Computed values

Ni9Ga3B2C (P-3m1)
functional: r²SCAN
N(E) within ~0.4 eV of E_F: 0.524 states/eV per atom

La3Ir7Pt2 (C2/m), Hf(La) (16-fold site), 1/9 substitution
functional: GGA-PBEsol
N(E) within ~0.4 eV of E_F: 0.784 states/eV per atom

Mo6PtAg (Pm-3), neutral Ag-on-Pt antisite, 32-atom cell
functional: OFR2
N(E) within ~0.4 eV of E_F: 0.894 states/eV per atom

Zn3GaO4 (I-42m), neutral V(Ga), periodic cell with 32 atoms
functional: HSE06
N(E) within ~0.4 eV of E_F: 0.042 states/eV per atom

WFe4Al (F-43m), Zn(Al), 1/4 substitution
functional: GGA-PBEsol
N(E) within ~0.4 eV of E_F: 1.006 states/eV per atom
near-E_F spin polarization: -10.42 %
total spin magnetic moment of the cell: 22.5 μ_B
largest single-site spin moment (m_max): 1.530 μ_B

Ba2NiSbO6 (I4/mmm), Rb substituting for Ba, 1 in 6
functional: GGA-PBEsol
remark: doubtful: the average over energy may be far from the value at the Fermi level itself, and can even change the other way
N(E) within ~0.4 eV of E_F: 0.663 states/eV per atom

TiTaGe (P31m)
functional: r²SCAN+SOC
N(E) within ~0.4 eV of E_F: 0.735 states/eV per atom

Cu2SnTe3 (Cm)
functional: HSEsol
N(E) within ~0.4 eV of E_F: 0.043 states/eV per atom

rock-salt HfC, F(C), F doping level: 3.7%
functional: GAM
N(E) within ~0.4 eV of E_F: 0.178 states/eV per atom

Zr2NbCN2 (P-3m1), Si(C), Si doping level: 11.1%
functional: GGA-PBEsol
N(E) within ~0.4 eV of E_F: 0.323 states/eV per atom

TaMo3Ge7Si (Pm), neutral Mo(Ge) (next to 4 Ge, 3 Mo and 1 Ta), periodic cell with 24 atoms
functional: mBEEF
N(E) within ~0.4 eV of E_F: 0.265 states/eV per atom

TaWSSe3 (P3m1)
functional: rVV10
N(E) within ~0.4 eV of E_F: 0.379 states/eV per atom